Within r2SCAN-D4/SMD//B3LYP-D4, the aqueous cleavage of the Si-O bond of Si(OH)3-OH by acetic acid (3 further explicit waters, etchant at 1 mol/L, associative path) (remark: this method missed its lab check) is found to have a largest free energy barrier at 25 °C measured from the reactants or any preceding minimum of 60.7 kJ/mol and a base-10 logarithm of the per-bond Eyring rate in s⁻¹ at 25 °C and an etchant concentration of 1 mol L⁻¹ of 2.2.
Within r2SCAN, interstitial lithium at a coherent (111) twin boundary in GaSb (F-43m) (a rotation twin, charge +1) (remark: not checked against measurements) is found to have a minimum segregation energy over sites in the planar fault, for the side of the polar fault on which the defect has the lower energy, negative if bound to the fault of -0.012 eV.
Within transition-state theory on rev-vdW-DF2//r2SCAN+rVV10, tricarbonyl(trimethylenemethane)ruthenium adsorbed on a full inhibitor layer of 3-hexyne (bound by hexyne → C6H9* + ½ H2; 3.3 per nm²) on clean Mo(110) (1.54 nm² cell, gas at 10 Pa) (remark: not checked against measurements; with estimated vibrations) is found to have a common logarithm of the fraction of sites occupied by the intact molecule at equilibrium at 250 °C, disregarding reactions of -10.4.
Within PBE0-D3(BJ)//ωB97X-D3(BJ), the gas-phase dissociation TiCl2(NMe2) → TiCl(NMe2) + Cl (remark: not checked against measurements) is found to have a dissociation energy at 0 K of 4.85 eV.
A surface Al atom (bonded to 5 O; 1.4 Å below the adsorbate-free surface's top heavy atom) beside intact adsorbed PF5 on surface-hydroxylated (0001) α-Al₂O₃ (areal density of bridging OH = 15.3 nm⁻²) (coverage 0.73 per nm²) was studied in HSE06 ΔSCF on r2SCAN+rVV10 geometries (remark: its lab check passed, but had no case like this; its calibration, in a metal, may not carry over; at best metastable, as a reacted form is lower; a bond of the surface opens), where its Al 2p3/2 core-level binding energy (CLBE, from the surface's pre-adsorption vacuum level, aligned to one measured peak) equals 77.99 eV.
the surface reaction AlClF_ads → AlCl_ads + F_ads on IrAl(110), Al/Ir termination was studied in r2SCAN+rVV10//rev-vdW-DF2 (remark: this method puts whole depositions too far uphill), where its reaction energy at infinite separation of the adsorbed species equals 0.92 eV.
Tetrakis(dimethylamido)hafnium adsorbed on a full inhibitor layer of pyrrole (bound by pyrrole → C4H4N* + ½ H2; 4.0 per nm²), less one molecule per cell, on clean Cu(111) (1.48 nm² cell) was studied in r2SCAN+rVV10 (remark: not checked against measurements; the inhibitors move aside, over an unknown barrier), where its adsorption energy for molecular (undissociated) adsorption, negative if favourable equals -1.33 eV.
Er replacing Zr (ErZr) in ordered Hf₀.₅Zr₀.₅O₂ (Cmmm) was studied in DD-RSH-CAM (remark: a lower state may be missing; the carriers may be the host's own; a charge may not be stable; this method missed its lab check; 4f levels left out), where its ε(+/0) − Ev equals 0.82 eV and its Ec − ε(+/0) equals 5.63 eV.